crystal & space group & system & theory & calculated smallest direct gap [eV] & expt. \\
\hline
ZrO2 & P42/nmc & -3.6% biaxial strain in the (110) plane, other dimensions held & mBJ & 4.960 & ZrO2 (tetragonal, P42/nmc): smallest direct gap 5.87 eV (film, nanostructure, 5 nm layers in Al2O3 nanolaminate, Al2O3 absorption subtracted, optical transmission and reflection) \\
tin(II) oxide & - & freestanding sheet, +1.5% uniaxial strain in its plane, at right angles to a shortest lattice vector & PBE+SOC & 3.103 & - \\
LuAl3O6 & R3 & - & DFT (PBE) & 4.970 & - \\
HfZr₂GeO₈ & P-4m2, no. 115 & at 16 GPa & DFT (PBEsol) & 1.241 & - \\